DFT results

formula; method; remark; forward barrier from the local minimum just before the transition state [eV]; reverse barrier from the local minimum just after the transition state [eV]
reaction CH2NH* → CH2N* + H* on C54-TiSi2(131); non-spin-polarized r2SCAN+rVV10//rev-vdW-DF2 in VASP; "the same calculation in rev-vdW-DF2 missed its lab check; these minima needn't be the lowest"; 1.236; 0.530
Hf(NH)Br3* → Hf(NH)Br2* + Br* step on a HfN(100) slab; non-spin-polarized r2SCAN+rVV10//rev-vdW-DF2 in VASP; "the same calculation in rev-vdW-DF2 missed its lab check; these minima needn't be the lowest"; 0.765; 0.072